- F-terminated α-quartz SiO₂(0001) (9.7 F/nm²), etch step (*O)SiF3 + HF(g) + H2O(g) → *OH + H2O(g) + SiF4(g) (HF breaking the last Si-O back bond, with H2O as the proton's relay; once the site has reacted with 1 HF), supercell cross-section 1.44 nm²: r2SCAN+rVV10 (remark: the saddle covers only a later part of the step; charges from the smooth valence density) Bader charge QB (reacting Si, TS) 3.31 e, Bader charge QB (reacting F, TS) -0.84 e
- non-crystalline Si₃N₄ with 4.3 surface NH₂ and 4.3 surface NH per square nanometer, reaction Ru(dmbd)(CO)3 → RuC9H10O3(NH2)* (in which the surface's Si-N bond parts, with what it took from the surface in brackets; Ru(dmbd)(CO)3 = tricarbonyl(2,3-dimethylbutadiene)ruthenium) at a full inhibitor layer of acetic acid (bound by AcOH + NH2* → C2H3O2* + NH3; 4.3 per nm²), simulation cell cross-section 1.16 nm²: r2SCAN+rVV10 (remark: one patch of a glass that a learned potential made; the slab has a lower form) qB(reacting Si, TS) from Bader charge analysis 3.18 e, qB(reacting N, TS) from Bader charge analysis -1.65 e, qB(reacting C, TS) from Bader charge analysis 1.01 e, qB(reacting O, TS) from Bader charge analysis -1.29 e
- 4H-SiC(0001), with one OH on each top Si atom, reaction OH* + aniline → NHPh* + H2O, 0.98 nm² cell: r2SCAN+rVV10 (remark: an unconfirmed saddle; on the hexagonally stacked one of this polytype's two terraces) qB(reacting Si, TS) from Bader charge analysis 2.94 e, qB(reacting O, TS) from Bader charge analysis -1.40 e, qB(reacting N, TS) from Bader charge analysis -1.54 e, qB(reacting H, TS) from Bader charge analysis 0.61 e